The (V_O–As_Si) defect complex in α-quartz silica (M_tot = 0 μ_B at q = +1, M_tot = 1 μ_B at q = 0, metastable state at q = 0) was studied in HISS + one-dimensional multiphonon theory with HSE06 coupling (remark: one vibration describes it poorly; from an extrapolated curve; near or past the s-wave limit, so it only shows fast capture; such values missed their lab check badly, and real capture can be far faster), where its σn (direct multiphonon, 300 K, q = +1) equals 2.3e-14 cm². Pt on Si's site in 4H-SiC (P63mc) (on the hexagonal site of Si, net spin 2 μB at charge 0 and 3 μB at charge -1) was studied in DD-r2SCAN + one-dimensional multiphonon theory with HSE06 coupling (remark: the spin is unsure; from an extrapolated curve; other routes probably dominate; such values missed their lab check badly, and real capture can be far faster), where its σp(T = 300 K) for direct multiphonon capture of a hole at a defect of charge -1 equals 3.8e-23 cm². Within r2SCAN + one-dimensional multiphonon theory with HSE06 coupling, the point defect Pb_Hf in monoclinic hafnium oxide (M_tot = 1 μ_B at q = -1, M_tot = 0 μ_B at q = -2) (remark: one charge is never the lowest (negative U); the host also self-traps holes; other routes probably dominate; such values missed their lab check badly, and real capture can be far faster) is found to have a σp(T = 300 K) for direct multiphonon capture of a hole at a defect of charge -2 of 5.7e-21 cm². Within DD-r2SCAN + one-dimensional multiphonon theory with HSE06 coupling, the point defect Mn_Ga in hexagonal gallium nitride (M_tot = 4 μ_B at q = 0, M_tot = 5 μ_B at q = -1) (remark: from an extrapolated curve; other routes probably dominate; such values missed their lab check badly, and real capture can be far faster) is found to have a σp(T = 300 K) for direct multiphonon capture of a hole at a defect of charge -1 of 4.6e-20 cm². Within DD-r2SCAN + one-dimensional multiphonon theory with HSE06 coupling, interstitial Ge in zinc-blende SiGe (F-43m) (an ordered alloy, net spin 1 μB at charge +1 and 0 μB at charge 0, in a metastable form at charge +1) (remark: one charge is never the lowest (negative U); the same atoms are lower as another defect; one vibration describes it poorly; such values missed their lab check badly, and real capture can be far faster) is found to have a σp(T = 300 K) for direct multiphonon capture of a hole at a defect of charge 0 of 6.6e-15 cm². The point defect Ru_Al in alpha-alumina (M_tot = 3 μ_B at q = +2, M_tot = 2 μ_B at q = +1) was studied in HISS + one-dimensional multiphonon theory with HSE06 coupling (remark: depends on where the coupling is taken; such values missed their lab check badly, and real capture can be far faster), where its σp(T = 300 K) for direct multiphonon capture of a hole at a defect of charge +1 equals 3e-20 cm². The point defect Si_N in β-silicon nitride (N site type: 3 × Si at mean 1.74 Å, spin polarization 1 μB at q = 0 and 0 μB at q = -1, metastable minimum used for q = 0) was studied in HISS + one-dimensional multiphonon theory with HSE06 coupling (remark: one charge is never the lowest (negative U); from an extrapolated curve; other routes probably dominate; depends on where the coupling is taken; such values missed their lab check badly, and real capture can be far faster), where its σp(T = 300 K) for direct multiphonon capture of a hole at a defect of charge -1 equals 2.7e-23 cm². Within HSE06 + one-dimensional multiphonon theory, the point defect Co_Hf in monoclinic HfZrO₄ (HZO) (#7) (M_tot = 4 μ_B at q = -1, M_tot = 3 μ_B at q = -2) (remark: a real capture probably passes through an excited state; the host also self-traps holes; other routes probably dominate; depends on where the coupling is taken; such values missed their lab check badly, and real capture can be far faster) is found to have a σp(T = 300 K) for direct multiphonon capture of a hole at a defect of charge -2 of 7.4e-16 cm², a σp(T = 150 K) for direct multiphonon capture of a hole at a defect of charge -2 of 5.6e-16 cm², a σp(T = 450 K) for direct multiphonon capture of a hole at a defect of charge -2 of 1.4e-15 cm², a hole capture coefficient Cp at 300 K by direct multiphonon capture, initial charge state -2 of 5.5e-09 cm³/s and a thermal activation energy of σp near 300 K, hole capture by the defect in charge state -2 of 0.03 eV. The point defect Co_Zr in monoclinic zirconia (#14) (M_tot = 5 μ_B at q = +2, M_tot = 4 μ_B at q = +1) was studied in DD-r2SCAN + one-dimensional multiphonon theory with HSE06 coupling (remark: the same atoms are lower as another defect; the spin is unsure; the host also self-traps holes; from an extrapolated curve; such values missed their lab check badly, and real capture can be far faster), where its σp(T = 300 K) for direct multiphonon capture of a hole at a defect of charge +1 equals 1.5e-17 cm². Within HSE06 + one-dimensional multiphonon theory, the point defect Ni_Ga in beta-gallium oxide (#12) (6-fold O-coordinated Ga site, mean distance 2.00 Å, total magnetic moment 0 μB for q = +1 and 1 μB for q = 0) (remark: the host also self-traps holes; such values missed their lab check badly, and real capture can be far faster) is found to have a σp(T = 300 K) for direct multiphonon capture of a hole at a defect of charge 0 of 1.3e-15 cm², a σp(T = 150 K) for direct multiphonon capture of a hole at a defect of charge 0 of 2e-15 cm², a σp(T = 450 K) for direct multiphonon capture of a hole at a defect of charge 0 of 9.3e-16 cm², a hole capture coefficient Cp at 300 K by direct multiphonon capture, initial charge state 0 of 7.7e-09 cm³/s and a thermal activation energy of σp near 300 K, hole capture by the defect in charge state 0 of -0.02 eV. Within DD-r2SCAN + one-dimensional multiphonon theory with HSE06 coupling, Sb on Ga's site in InGaZnO4 (P2/m) (with its cations ordered, net spin 1 μB at charge +1 and 0 μB at charge 0) (remark: one charge is never the lowest (negative U); near or past the s-wave limit, so it only shows fast capture; such values missed their lab check badly, and real capture can be far faster) is found to have a σn (direct multiphonon, 300 K, q = +1) of 3.3e-12 cm². Within HSE06 + one-dimensional multiphonon theory, the (Zn_Si–Bi_Si) defect complex in diamond cubic silicon (#227) (M_tot = 1 μ_B at q = 0, M_tot = 0 μ_B at q = -1) (remark: from an extrapolated curve; other routes probably dominate; such values missed their lab check badly, and real capture can be far faster) is found to have a σn (direct multiphonon, 300 K, q = 0) of 2.6e-24 cm², a σn (direct multiphonon, 450 K, q = 0) of 2.8e-22 cm² and a direct multiphonon rate coefficient for electron capture at T = 300 K into the defect with initial charge q = 0 of 5.3e-17 cm³/s. The point defect O_N in cubic boron nitride (M_tot = 1 μ_B at q = 0, M_tot = 0 μ_B at q = -1) was studied in HISS + one-dimensional multiphonon theory with HSE06 coupling (remark: one charge is never the lowest (negative U); such values missed their lab check badly, and real capture can be far faster), where its σn (direct multiphonon, 300 K, q = 0) equals 3e-17 cm².